Simulation summary

Compound	Space group	System	Functional	Remark	Result
MgCd4Hg3S8 (magnesium cadmium mercury sulfide)	P3m1, no. 156	-	r2SCAN+D3(BJ)	-	computed largest eigenvalue gap in the neighborhood of the Fermi level 0.781 eV; computed E_gap (HOMO-LUMO) 0.781 eV
Sn4Cd2Te3S3	Amm2, no. 38	-	OFR2	-	density of states within about 0.4 eV of the Fermi energy 0.157 states/eV per atom
ThCrS3 (thorium chromium sulfide)	Pnma, no. 62	-	rVV10+SOC	not the ground state	magnetic moment 0.4 μB/atom
Y3InO	P63/mmc	-	TM	-	density of states within about 0.4 eV of the Fermi energy 0.833 states/eV per atom
Nb-Zn compound NbZn	P4/nmm, no. 129	-	mBEEF	-	atomic volume 17 Å³ per atom
LiTl2TiCl6 (lithium thallium titanium chloride)	-	(10-10) slab, thickness ≈ 12 Å, indices referred to the ordered cell, F substituted for the outermost Cl	DFT-PBEsol	-	VBM depth below vacuum 3.9 eV
RbPS3 (110) surface	Immm, no. 71	10.7 Å thick film	DFT-HSE06	-	CBM depth below vacuum 2.8 eV
CaTi2O4 (calcium titanium oxide)	Cmcm, no. 63	point defect Cd_Ti, 1/12 substitution	DFT-PBEsol	-	density of states within about 0.4 eV of the Fermi energy 0.406 states/eV per atom